Task: estimate the GGA-PBEsol result for MnB4 (Pnnm).
Answer: D(E) averaged from about 0.2 eV below to about 0.2 eV above E_F 0.183 states/eV per atom, spin polarization around the Fermi energy -15.74 % and highest spin moment of any atom 0.537 μB

Q: What does DFT-LDA give for tetragonal ZrAg2In (110) (P4mm) (6.8 Å film)?
A: The D(E) averaged from about 0.2 eV below to about 0.2 eV above E_F is 0.657 states/eV per atom.

Task: estimate the r2SCAN meta-GGA result for rhombohedral Sc4IrCoNi2 (R-3m).
Answer: D(E) averaged from about 0.2 eV below to about 0.2 eV above E_F 0.602 states/eV per atom

Task: estimate the r2SCAN meta-GGA result for a slab cut parallel to the (100) plane of HfWO4 (about 10 Å thick ({110} on the underlying tetragonal axes)).
Answer: D(E) averaged from about 0.2 eV below to about 0.2 eV above E_F 0.463 states/eV per atom

Task: estimate the HSE06+D3(BJ) result for monoclinic ordered Ga2S1.5Te1.5 (Cm).
Answer: D(E) averaged from about 0.2 eV below to about 0.2 eV above E_F 0.162 states/eV per atom

Task: estimate the rMS-RPBEl result for tetragonal Ta4Mo (I4/mmm).
Answer: D(E) averaged from about 0.2 eV below to about 0.2 eV above E_F 1.151 states/eV per atom

Task: estimate the GGA-PBEsol result for trigonal MgAu2AgAl2 (10-10) (P-3m1) (3.9 Å film).
Answer: D(E) averaged from about 0.2 eV below to about 0.2 eV above E_F 0.390 states/eV per atom

Q: What does GGA-PBEsol give for a (110) film of Sc3GaO (about 13 Å thick (on the ordered crystal's own axes))?
A: The D(E) averaged from about 0.2 eV below to about 0.2 eV above E_F is 0.879 states/eV per atom.

Task: estimate the HSEsol result for tetragonal Ta2MoMn (P4/mmm).
Answer: D(E) averaged from about 0.2 eV below to about 0.2 eV above E_F 0.619 states/eV per atom and ⟨v_F⟩ 5.035 10⁵ m/s

Q: What does HSE06 hybrid DFT give for rhombohedral Mg2YPd4Al (11-20) (R-3m) (11.3 Å film)?
A: The D(E) averaged from about 0.2 eV below to about 0.2 eV above E_F is 0.393 states/eV per atom.

Task: estimate the mBEEF result for monoclinic Pt3Sn4 (001) (C2/m) (16.2 Å film).
Answer: D(E) averaged from about 0.2 eV below to about 0.2 eV above E_F 0.436 states/eV per atom

Q: What does HSE06 hybrid DFT give for trigonal Ta3MoGa2C2 (11-20) (P3m1) (7.7 Å film)?
A: The D(E) averaged from about 0.2 eV below to about 0.2 eV above E_F is 0.407 states/eV per atom.